crystal, space group, system, method, remark, A_iso(¹⁷⁷Hf) [MHz], axial part (A∥ − A_iso)/2 of the ¹⁷⁷Hf hyperfine tensor [MHz]
hafnia, "Pca21, no. 29", "Zr–C complex (ZrHf–CO), charge -1, spin 1/2, on the O site with 4 Hf at a mean 2.18 Å, about C1 symmetry, nucleus: Hf with 7 O at 2.04 to 2.25 Å, 4.22 Å from the atom with the most spin", r²SCAN on HSE06 geometries, this charge is never the stable one; the electron may be partly the host's own; the isotropic part lacks core polarization, 9.88, 0.58